r2SCAN+U run on monoclinic manganese(II) titanate (C2/m) finished: electron effective mass m_n* (density of states) = 4.1 m_e, effective DOS N_c (T = 300 K) = 2.1e+20 cm^-3, energy separation to the next conduction band of the same spin = 0.18 eV, valence-band hole effective mass = 6.3 m_e, valence-band density-of-states effective mass = 8.3 m_e, N_v at 300 K = 6e+20 cm^-3
DFT-r2SCAN run on orthorhombic MgZrIr (Pnma) finished: plasma frequency = 3.90 eV, root mean square (RMS) electron velocity on the Fermi surface = 4.32 ×10⁵ m/s, product of resistivity and mean free path = 14.6 ×10⁻¹⁶ Ω m², lowest free-carrier plasma energy = 3.21 eV, maximum Drude plasma frequency = 4.22 eV, resistivity–mean free path product along the best axis = 12.6 ×10⁻¹⁶ Ω m²
DFT-r2SCAN run on monoclinic Li3Ca2TaSe6 (C2/m) finished: effective mass of electrons = 0.98 m_e
DFT-r2SCAN run on rhombohedral CaRu3O12 (R3c) finished: net magnetization = 0.12 μB/atom
DFT-r2SCAN run on tetragonal ordered RuSn0.5Si0.5 (P4/mmm) finished: Re(ε) at 633 nm = 6.4, ε″(633 nm) = 19
DFT-HSE06 run on monoclinic bismuth tetratitanate (C2/c) finished: calculated minimum direct band gap = 3.95 eV, bandgap calculated with spin–orbit coupling (SOC) = 3.59 eV, calculated smallest direct gap including spin–orbit coupling (SOC) = 3.94 eV; vs experiment: optical gap 3.24 eV (monoclinic, powder, UV-Vis diffuse reflectance)
r2SCAN+rVV10 run on orthorhombic Ra2ZnAs2 (Ibam) finished: distance between the nearest zinc and arsenic atoms = 2.60 angstrom, distance between the nearest radium and zinc atoms = 3.33 angstrom
DFT-r2SCAN run on orthorhombic Ba4InSbO8 (Cmmm) finished: Ba 5p orbital occupancy per atom = 5.9, Ba 5p-band center vs. VBM (occupied states) = -10.61 eV, In 5s orbital occupancy per atom = 0.6, In 5s-band center vs. VBM (occupied states) = -4.94 eV, In 5p orbital occupancy per atom = 0.7, In 5p-band center vs. VBM (occupied states) = -3.14 eV
r2SCAN+rVV10 run on InNpI6 (C2) finished: EFG V_zz (In) = -1.29 ×10²¹ V/m², η of the EFG at In = 0.73, size of the In NMR quadrupolar coupling C_Q = 24.1 MHz, highest zero-field quadrupole resonance frequency of the In nuclei = 3.83 MHz
DFT-HSE06 run on orthorhombic Cu2Au2Si (Fmm2) finished: calculated electronic band gap = 0.00 eV
r2SCAN+rVV10 shifted to the HSE06 gap run on orthorhombic TlIn3Br4 (Cmmm) finished: calculated absorption edge offset above E_g = 0.06 eV, direct absorption edge (α = 10 μm⁻¹) = 2.83 eV, α at 589 nm (direct transitions only) = 3.6 per μm, ideal solar conversion efficiency of a 0.5 micron thick PV cell without phonon-assisted absorption = 26.9 %
r2SCAN+rVV10 shifted to the HSE06 gap run on triclinic C29H35NO6 (P1) finished: real part of the refractive index at 589 nm with the electric field 42° off the b axis = 1.63, 589 nm refractive index along an indicatrix axis inclined at 48° to a = 1.76, refractive index at 589 nm at 22° to the c axis = 1.80
DFT-r2SCAN run on Pt2TiGa (P63/mmc) finished: DOS(E_F) (with SOC) = 0.47 per eV per atom
DFT-r2SCAN run on Sr2LaGa4 (Immm) finished: La 5d orbital occupancy per atom = 1.9, E_F-referenced center of mass of the occupied La 5d partial DOS = -1.64 eV, La 4f orbital occupancy per atom = 0.1, E_F-referenced center of mass of the occupied La 4f partial DOS = -1.24 eV, Ga 4s orbital occupancy per atom = 1.2, E_F-referenced center of mass of the occupied Ga 4s partial DOS = -6.07 eV
DFT-r2SCAN run on hexagonal Bi2Ta3S6 (P63/mcm) finished: incompressibility = 76 GPa
DFT-r2SCAN run on tetragonal VWMo2 (P4/mmm) finished: formation enthalpy = -0.10 eV/atom
DFT-r2SCAN run on orthorhombic CoPd6Cu5 (Immm) finished: orbital-resolved DOS at E_F for Co 3d (eV⁻¹ per Co atom) = 1.48, orbital-resolved DOS at E_F for Pd 4d (eV⁻¹ per Pd atom) = 0.40, orbital-resolved DOS at E_F for Cu 3d (eV⁻¹ per Cu atom) = 0.26
r2SCAN+rVV10 run on monoclinic Cs4H2IBr (P2/m) finished: formation enthalpy = -1.06 eV/atom
DFT-r2SCAN run on Ba2BiGaO6 (Fm-3m) finished: volume = 13.9 Å3/atom
DFT-r2SCAN run on Y3AgO6 (P-1) finished: elastic stiffness C11 = 235 GPa, elastic stiffness C12 = 97.7 GPa, elastic stiffness C13 = 114 GPa, elastic stiffness C22 = 327 GPa, elastic stiffness C23 = 89.2 GPa, elastic stiffness C33 = 208 GPa
DFT-r2SCAN run on tetragonal ordered Hf0.5Ti0.5NiCuGa (P-4m2) finished: lightness in the CIE L*a*b* color space = 71, a* = 2, CIE b* = -3, metric chroma C*_ab = 4
DFT-r2SCAN run on tetragonal Sc2RuAl (P4/mmm) finished: mean atoms-in-molecules (AIM) basin volume for Sc = 11.0 Å3, mean atoms-in-molecules (AIM) basin volume for Ru = 26.7 Å3, mean atoms-in-molecules (AIM) basin volume for Al = 21.9 Å3
DFT-r2SCAN run on orthorhombic Cd2ZnO3 (Imm2) finished: bulk/shear modulus ratio = 5.46, v_l = 4.81 km/s, transverse wave speed c_T = 1.85 km/s, average elastic wave velocity v_m = 2.10 km/s, Debye temperature = 255 K, minimum phonon thermal conductivity = 0.79 W/m·K
r2SCAN+U run on monoclinic Ac3Cu2RuO9 (C2/m) finished: formation enthalpy = -2.41 eV/atom